{"compound": "the reactant complex of the gas-phase protolysis Nb(OH)F4 + H2O → Nb(OH)2F3 + HF", "system": "singlet", "method": "PBE0-D3(BJ)//ωB97X-D3(BJ)", "remark": "not checked against measurements", "298 K enthalpy referenced to the isolated reactants [kJ mol⁻¹]": -68.2}